First-principles data

crystal  space group  functional  N(E) within ~0.2 eV of EF [states/eV per atom]
IrPt3  P4/nmm  PBEsol  1.456